Calculated properties

formula & space group & theory & density of states within about 0.2 eV of the Fermi level [states/eV per atom] & mean Fermi velocity [10⁵ m/s] \\
\hline
hexagonal germanium & P6/mmm & rSCAN & 0.382 & 15.81 \\